Calculated properties

- amorphous InGaZnO<sub>4</sub> surface with OH at an areal density of 6.9 nm⁻², C atom (bonded to 3 H and Si; one of 3 alike) of intact adsorbed SiMe3Cl, coverage 0.86 × 10¹⁴ cm⁻²: r²SCAN ΔSCF on r²SCAN+rVV10 geometries (remark: its lab check passed, but had no case like this; one small patch, and a learned potential made the glass; the surface is metastable, as it has a lower form; partly dissociated, with a bond stretched by over 18%; at best metastable, as a reacted form is lower) C 1s core-level binding energy (CLBE, from the surface's pre-adsorption vacuum level, aligned to one measured peak) 288.74 eV
- α-cristobalite SiO<sub>2</sub>(101) with 4.9 single Si-OH groups per nm², reaction O-SiH(NMe2)2* + OH → O-Si(NMe2)2(OH)* + H (ligand's substitution by a radical; following O-H* + SiH(NMe2)3 → O-SiH(NMe2)2* + HNMe2; the grafted Si is bonded to one O of the surface), 1.63 nm² simulation cell: r²SCAN+rVV10 TS distance between the Si and O atoms that become bonded 1.64 Å, TS bond length of the Si–H bond that is cleaved 1.97 Å, ν<sub>i</sub>(TS), lower bound 149 cm⁻¹
- CoSi2 in Fm-3m, interstitial Ir: DFT-r2SCAN ΔV<sub>rel</sub>, 192-site supercell 10.3 Å^3, shortest defect–Si distance 2.47 Å, Bader net charge of the iridium atom forming the defect -1.45 e
- CH<sub>2</sub>C/Ru(10-11) adsorption system: optB88-vdW//rev-vdW-DF2 (remark: the same calculation in rev-vdW-DF2 missed its lab check) ΔE<sub>form</sub> (ref. CH<sub>4</sub>(g) and H<sub>2</sub>(g)) 1.25 eV
- •Ge≡Ge3 defect near the GeO<sub>2</sub>/Ge(001) interface, 1.5 Å into the Ge from interface 2, total charge +1, reaction: Ge-H + H in a bond of the channel → bare Ge + H2: DFT-r2SCAN (remark: one path at one site in one model; not checked against measurements) saddle-point energy measured from the separated neutral dangling bond, H<sub>2</sub> in vacuum and a hole at the valence band maximum of germanium 1.46 eV, energy of the final state with respect to the bare neutral dangling bond, a free H<sub>2</sub> molecule and a hole at the germanium valence band maximum 0.71 eV
- reaction Mo(CH2CHCH2)Cp(CO)2* → Mo(cyclo[CCHCHCHCH])(CH2CHCH2)(CO)2* + H* on Mo(110): rev-vdW-DF2 (remark: it probably has a faster way to split) breaking C-H bond distance at the TS 1.45 Å, magnitude of the imaginary frequency at the transition state in the rigid-slab approximation 919 cm⁻¹, transition-state net Bader charge of the adsorbate -3.06 e, E<sub>ZPE</sub>(TS) − E<sub>ZPE</sub>(IS) -0.19 eV
- Si-Si bond cleavage in Si(OH)<sub>3</sub>-SiH<sub>3</sub> (a cluster model of silicon) by OH⁻ in aqueous solution, explicit solvation by 3 further H2O, 1 mol dm⁻³ etchant, by an associative mechanism: LC-ωPBE-D3(BJ)/SMD//B3LYP-D4 (remark: this method missed its lab check; the change with temperature is unreliable) log10 k (Eyring, per bond, k in s⁻¹, 80 °C, 1 M etchant) 5.2
- hydroxyl-terminated α-Al<sub>2</sub>O<sub>3</sub>(0001) (15.3 μ-OH/nm²), cell's unreacted O-H bonds (16, held in place) around the step O-H* + Hf(OMe)4 → O-Hf(OMe)3* + MeOH, slab model with a cell area of 1.4 nm²: PBEsol Born charges (remark: not checked against measurements; the product may have lower forms; rough, from few k-points) ΣI_IR of their stretches (after the step, E ∥ surface normal) 99 km/mol
- HF-covered Si(110):H (one H atop each top-layer Si atom, 4.8 adsorbed HF per nm²), removal of one surface atom as SiF2(g), in-plane supercell area: 1.25 nm2: RPBE//r²SCAN+rVV10 (remark: not checked against measurements; a rebuilt layer, which a real surface needn't reach; an upper bound) ΔE<sub>rem</sub> (minimum over sites found, any ligands supplied by the surface) 1.36 eV
- orthorhombic Pca2₁ HfO<sub>2</sub>, epitaxial constraint: polar phase (011), biaxial strain -1%, orientation chosen by lowest energy for this phase: DFT-PBEsol (remark: not checked against measurements) smallest pseudocubic lattice constant 5.019 Å, second-longest pseudocubic lattice parameter 5.036 Å, length of the longest pseudocubic cell edge 5.176 Å
- w-Al<sub>0.75</sub>Sc<sub>0.25</sub>N:Y with Y at 16.7% of cation sites, (0001) thin film, +1% epitaxial strain, one Al<sub>28</sub>Sc<sub>12</sub>Y<sub>8</sub>N<sub>48</sub> SQS supercell, lowest unconstrained path found for ferroelectric switching of 48 f.u.: r²SCAN+rVV10 transition-state volume per cation 24.79 Å^3, c/a ratio at the saddle point 1.476, calculated band-gap energy (at the transition state) 2.97 eV
- gaseous (1,3-cyclohexadiene)(methylcyclopentadienyl)iridium (Ir(MeCp)(chd)), Ir atom (bonded to 9 C), free molecule: r²SCAN ΔSCF on r²SCAN+rVV10 geometries (remark: its lab check passed, but lacked some of these elements; less sure for a transition metal in a compound) core-level Ir 4f7/2 binding-energy shift (relative to Ir bonded to 6 O in gaseous Ir(acac)3) -0.62 eV, initial-state part of the Ir 4f7/2 shift (relative to Ir bonded to 6 O in gaseous Ir(acac)3) -0.61 eV, final-state (screening) part of the Ir 4f7/2 shift (relative to Ir bonded to 6 O in gaseous Ir(acac)3) -0.01 eV
- gas-phase dissociative ionization e⁻ + AlMe2(O2CH) → AlMe2⁺ + O2CH + 2 e⁻: CCSD(T)//ωB97X-D3(BJ) (remark: not checked against measurements) thermodynamic threshold energy at 0 K 12.35 eV
- polar orthorhombic (Pca21) ZrO2 with Te on 6.25% of the cation sites, stress-free, one quasi-random Zr30Te2O64 cell: DFT-PBEsol direction-averaged clamped-strain static permittivity 27.4, κ along the long axis a (static, fixed strain) 24.6, static dielectric tensor component ε<sub>22</sub> at constant strain 30.2, κ along the polar axis c (static, fixed strain) 27.4
- amorphous In-Ga oxide (In:Ga = 1:1), In atom (bonded to 7 O at 2.12 to 2.40 Å), defect-free, quenched sample 4: LAK on r²SCAN geometries (remark: such values missed their lab check, which had only other elements; a learned potential made the glass) ¹¹⁵In nuclear quadrupole coupling constant (C_Q) -186 MHz
- HfO<sub>2</sub> (polar orthorhombic Pca2₁) doped with Ni on 9.38% of the cation sublattice and charge-balanced by vacancies on 4.69% of O sites, stress-free, one Hf<sub>29</sub>Ni<sub>3</sub>O<sub>61</sub> SQS, most favourable unconstrained ferroelectric reversal path identified in a cell of 32 f.u.: r²SCAN+rVV10 transition-state volume per cation 32.86 Å^3, calculated band-gap energy (at the transition state) 1.47 eV
- wurtzite AlN, substitutional selenium impurity at the nitrogen site, q = -1: DFT-r2SCAN interatomic separation r(Se-Al) for the 2 Al atoms closest to Se 2.27 Å, k<sub>stretch</sub>(Se–Al) for the 2 nearest Al atoms 10.8 eV/Å², distance between Se and its 3rd closest Al neighbor 2.32 Å, Se–Al bond-stretching force constant k (3rd closest Al atom) 8.4 eV/Å², interatomic distance r(Se–Al) to the 4th closest Al atom 2.41 Å, Se–Al stretching force constant for the 4th nearest Al atom 5.3 eV/Å²
- Ni(CH3CH(CH3)NC(CH3)NC(CH3)CH3)(iPr-amd) adsorbed on Al/Ni-terminated NiAl(110), iPr-amd: N,N'-diisopropylacetamidinate: rev-vdW-DF2 (remark: this method missed its lab check; some starts fell apart, so it may be short-lived) reaction energy to form it from solid nickel and gaseous CH<sub>4</sub>, NH<sub>3</sub> and H<sub>2</sub> 12.59 eV
- pristine Cu<sub>2</sub>O(111), surface Cu atom (bonded to 2 O; 0.7 Å below the surface's top heavy atom; one of 12 alike): HSE06 ΔSCF on r²SCAN+rVV10 geometries (remark: its lab check passed, but had no case like this; another termination may be more stable; the surface is metastable, as it has a lower form; less sure, as electrons probably drifted into a level that the hole pulls down; less sure for a transition metal in a compound) Cu 2p3/2 chemical shift referenced to the substrate's own Cu 2p3/2 line 0.31 eV
- pyrrole adsorbed on bare Ir(111), 0.98 intact molecules per nm²: rev-vdW-DF2 shortest bond from adsorbate C to surface Ir 2.13 Å
- CH<sub>2</sub>OH* → HCHO* + H* on Ni(111): harmonic transition-state theory on r²SCAN+rVV10//rev-vdW-DF2 (remark: the same calculation in rev-vdW-DF2 missed its lab check on barriers) log10 k<sub>fwd</sub> (s⁻¹) at 200 °C 6.6, log10 k<sub>fwd</sub> (s⁻¹) at 300 °C 7.8, log10 k<sub>fwd</sub> (s⁻¹) at 400 °C 8.6, log10 k<sub>b</sub> (s⁻¹ per site, unit coverages) at 300 °C 3.4
- clean W(110) surface, HfCl4 adsorbed on a full inhibitor layer of bis(dimethylamino)dimethylsilane (bound by SiMe2(NMe2)2 → SiC4H12N* + C2H6N*; 1.3 per nm²), 1.48 nm² periodic slab model: r²SCAN+rVV10 (remark: not checked against measurements; it binds more strongly between the inhibitors) adsorption energy for molecular (undissociated) adsorption, negative if favourable -0.44 eV
- gaseous OiPr, name: isopropoxyl radical: ωB97M-V//ωB97X-D3(BJ) EA_ad 1.72 eV
- a-InGaZnO (In:Ga:Zn = 5:1:6), O atom (bonded to 1 In and 3 Zn; 3.60 Å from the defect) at interstitial H (charge +1; as a hydroxyl; nearest metals Zn at 2.5 Å, Zn at 2.6 Å, In at 2.6 Å, In at 2.6 Å and In at 2.8 Å): HSE06 on r²SCAN geometries (remark: such values missed their lab check; a learned potential made the glass) ¹⁷O quadrupolar coupling constant C_Q -2.90 MHz
- amorphous In-Ga-Zn oxide (In:Ga:Zn = 2:1:1), O atom (bonded to 2 In and 1 Ga at 1.87 to 2.19 Å), defect-free, quenched sample 2: r²SCAN with semicore states (remark: such values missed their lab check; a learned potential made the glass) ¹⁷O quadrupolar coupling constant C_Q 5.43 MHz
- Mo + Pd system (two neutral atoms in free space), lowest-lying state found, central collision (b = 0), energy in the centre-of-mass frame: scalar-relativistic PBE0 (remark: not checked against measurements) classical turning point at 1 eV 1.912 Å, classical turning point at 3 eV 1.802 Å, classical turning point at 10 eV 1.609 Å, classical turning point at 30 eV 1.384 Å, classical turning point at 100 eV 1.136 Å, classical turning point at 300 eV 0.913 Å
- solid Zn(C8H14NO2)2 (C8H14NO2 has SMILES CCCN=C(C)C=C([O-])OC), molecular crystal, sp. gr. P-1, Z(primitive) = 2: PBE0-D4//rev-vdW-DF2 (remark: the same calculation in rev-vdW-DF2 missed its lab check on differences between like compounds) sublimation energy at 0 K without ZPE 124.6 kJ/mol, enthalpy change on sublimation at 298 K 120.9 kJ/mol, van der Waals (D4) contribution to the static-lattice sublimation energy 141.5 kJ/mol
- 3C-SiC (F-43m) with Al on 1.56% of the Si sites (7.6×10²⁰ cm⁻³), periodic array of neutral dopants, at the undoped r2SCAN lattice, no spin-orbit coupling: DFT-r2SCAN (remark: not checked against measurements) Fermi level depth below the valence band maximum (undoped host, rigid-band approximation, same hole concentration) 0.096 eV, density of states at the Fermi energy for a rigid-band model of the pristine host with equal hole density 1.1e+22 per eV per cm³
- reaction cyclo[C(CH3)CH2CH2CHCH]* → MeCpH* + H* on Rh(111), MeCpH: 1-methylcyclopentadiene: rev-vdW-DF2 (remark: the saddle is mainly another motion than the bond's breaking) breaking C-H bond distance at the TS 1.15 Å, magnitude of the imaginary frequency at the transition state in the rigid-slab approximation 157 cm⁻¹, transition-state net Bader charge of the adsorbate -0.09 e, E<sub>ZPE</sub>(TS) − E<sub>ZPE</sub>(IS) -0.04 eV
- monoclinic Ga<sub>2</sub>O<sub>3</sub>, complex formed by a substitutional aluminum impurity at the gallium site and a hydrogen interstitial, charge +1, on the Ga site with 6 O at 1.94 to 2.08 Å, atom: O with 1 H at 0.98 Å and 3 Ga at 1.94 to 2.14 Å, 1.0 Å from the defect: r²SCAN ΔSCF (remark: such values missed their lab check) O 1s core-level shift relative to the same site in the perfect crystal 2.66 eV, O 1s binding energy minus its site-averaged value in the defect-free lattice 2.44 eV, O 1s initial-state CLS vs. the equivalent site in defect-free bulk 2.20 eV, final-state relaxation contribution to the O 1s BE shift from the perfect-lattice value at the same site 0.46 eV
- an isolated pair of neutral C and Ti atoms, lowest electronic state found, spin-unrestricted: scalar-relativistic ωB97M-V (remark: unlike r2SCAN's) N<sub>α</sub> − N<sub>β</sub> at R = 0.125 Å 2, N<sub>α</sub> − N<sub>β</sub> at R = 0.15 Å 2, N<sub>α</sub> − N<sub>β</sub> at R = 0.2 Å 2, N<sub>α</sub> − N<sub>β</sub> at R = 0.25 Å 2, N<sub>α</sub> − N<sub>β</sub> at R = 0.3 Å 2, N<sub>α</sub> − N<sub>β</sub> at R = 0.35 Å 2
- subsurface interstitial C under the Ru/Si-terminated CsCl-type RuSi(110) surface, 1.4 C atoms/nm², lowest-energy site 2.15–4.3 Å below the surface: BEEF-vdW on rescaled rev-vdW-DF2 geometries (remark: the same calculation in rev-vdW-DF2 missed its lab check on pure metals) absorption energy (C referenced to gas-phase CH<sub>4</sub> − 2 H<sub>2</sub>, negative = exothermic) 3.51 eV, relative energy (on-surface carbon taken as zero) 1.05 eV